DFT results

Task: estimate the PBEsol result for tetragonal Pd7 V1 [#139].
Answer: DOS within ~0.2 eV of E_F 1.019 states/eV per atom, G_Hill 79.67 GPa, VRH-averaged elastic modulus E 212.3 GPa, elastic stiffness constant C11 274.4 GPa, elastic stiffness constant C12 178.8 GPa and elastic stiffness constant C13 178.8 GPa

Task: estimate the r²SCAN result for monoclinic Bi1 Hf4 Sb3 Ti8 [#8].
Answer: crystal density 8.797 g cm⁻³, average nearest-neighbor distance 2.840 angstrom, lattice parameter a 7.891 angstrom, cell parameter along the b axis 7.896 angstrom, lattice parameter c 10.31 angstrom and interaxial angle β in the conventional cell 101.0 deg

Task: estimate the HISS result for orthorhombic Ga1 Hf1 Sb2 Zr5 [#38].
Answer: DOS within ~0.4 eV of E_F 0.288 states/eV per atom and formation energy referenced to the P-62m phases of Hf6GaSb2 and Zr6GaSb2 -15.39 meV atom⁻¹

Q: What does LDA give for Se at the Te position (Se_Te) in orthorhombic Hg1 K2 Te2 [#72] (1 in 12) (remark: doubtful: it includes the strain energy of another functional's geometry)?
A: The ΔE_sub is -0.15 eV.

Q: What does HSE06 give for the (100) surface plane of tetragonal Au2 Ir1 Zn5 [#139] (4.0 Å film) (remark: doubtful: the cells may differ in a second way, such as a distortion that only some of them made, so their differences needn't come from the stated change)?
A: The electron work function is 4.26 eV.

Q: What does HSE06 give for Hf substituting for W (site 2 of 7) in W13Cr3 [Amm2] (1 in 26)?
A: The ΔE_sub is 0.25 eV.

Q: What does Stillinger-Weber (force field) give for monoclinic Cd3 S1 Se3 Te1 Zn2 [#8]?
A: The polycrystalline shear wave velocity is 2.350 km s⁻¹ and the Debye temperature from elastic constants is 263.1 K.

Task: estimate the r2SCAN+rVV10+SOC result for Nb2Ni9Cu [P4/mmm].
Answer: DOS within ~0.4 eV of E_F 0.677 states/eV per atom